Simulation summary

formula	system	method	remark	result
gas-phase dipolar dissociation e⁻ + Al(SiH₃)Cl₂ → AlCl₂⁻ + SiH₃⁺ + e⁻	-	r²SCAN-D4//ωB97X-D3(BJ)	not checked against measurements	0 K thermochemical limit for the reaction 9.03 eV
amorphous HfO2 on amorphous Al2O3	O atom (bonded to 1 Al at 1.81 Å and 4 Hf at 2.06 to 2.71 Å; 2.3 Å from the defect's centre; 0.5 Å into the amorphous HfO2 from the interface) at an O vacancy (charge -1; spin moment 1 μB; 1.7 Å into the amorphous HfO2 from the interface) in a stack	PBEsol ΔSCF on HSE06 geometries	atoms' shifts narrowly missed their lab check; one small model of the interface; the mean of any spin-split line; includes a wider rearrangement of the stack	O 1s CLS vs. the same atom with the defect absent -0.20 eV
aqueous cleavage of the Si-O bond of SiF3-OSiH3 (a cluster model of SiO2) by water (helped by NH4⁺)	3 further explicit waters, etchant at 1 mol/L, associative path	ωB97M-V/SMD//B3LYP-D4	this method missed its lab check; the change with temperature is unreliable	largest free energy barrier at 80 °C measured from the reactants or any preceding minimum 54.2 kJ/mol; log10(k_Eyring/s⁻¹) per bond at 80 °C with 1 mol/L etchant 4.9
bare Si(100) p(2x2) slab with tilted dimers	one impact of a neutral 25 eV Ar atom, incident along the normal, on a line that passes 1.79 Å from Si at the top and 0.84 Å from Si 1.4 Å below the top, slab at 0 K, depths below the host's highest atom, negative above it	r²SCAN molecular dynamics	one trajectory, not a mean	depth of the projectile at t = 36.9 fs 0.26 angstrom; depth of the projectile at t = 40.2 fs 0.48 angstrom; depth of the projectile at t = 78.7 fs 1.25 angstrom; depth of the projectile at t = 180.7 fs 0.26 angstrom; depth of the projectile at t = 297.7 fs -1.67 angstrom; depth of the projectile at t = 378.7 fs -3.31 angstrom
hydroxyl-terminated α-Al₂O₃(0001), 15.3 bridging OH per nm²	reaction O-H* + ZnEt2 → O-ZnEt* + C2H6 (first ligand exchange), 1.37 nm² cell	r²SCAN+rVV10	this method missed its lab check on barriers	forward reaction barrier from the adsorbed state 0.70 eV; E_TS − E(separated reactants) -0.22 eV; activation energy of the reverse reaction starting from the adsorbed products 1.76 eV; energetic span of the reaction path, desorption included (largest rise from any state to a later one) 0.70 eV
oxygen vacancy with 2 incorporated hydrogen atoms near the interface of amorphous Al₂O₃ on amorphous InGaZn₄O₇	0.7 Å into the amorphous Al2O3 from interface 1	HISS	one site in one model; includes a wider rearrangement of the stack; not checked against measurements	E_b relative to 2 free H atoms (positive if bound), at fixed charge q = +1 2.47 eV; E_b relative to 2 free H atoms (positive if bound), at fixed charge q = 0 4.86 eV
Ru(0001) (clean surface)	reaction [C2H5O]* + Ru(dmbd)(CO)3 → [C2H5O]Ru(dmbd)(CO)2* + CO (Ru(dmbd)(CO)3 = tricarbonyl(2,3-dimethylbutadiene)ruthenium) at a full inhibitor layer of ethanol (bound by EtOH → C2H5O* + ½ H2; 5.7 per nm²), 1.57 nm² cell, gas at 10 Pa	transition-state theory on optB88-vdW//r²SCAN+rVV10	not checked against measurements; a spectator ligand has slipped on or left its metal; an unconfirmed saddle; with estimated vibrations	common logarithm of the forward reaction rate coefficient (per second, from the adsorbed state) at 250 °C -10.7
4H-SiC	F_C center, 4H polytype, charge +2, spin 1/2, on the quasi-cubic site of C, about Cs symmetry, nucleus: Si with 4 C at 1.87 to 1.89 Å, 3.08 Å from the atom with the most spin	DD-PBE0 on HSE06 geometries	this charge is never the stable one; the isotropic part lacks core polarization	²⁹Si a_iso -25.2 MHz; anisotropic ²⁹Si hyperfine constant b (A∥ = a + 2b) -0.67 MHz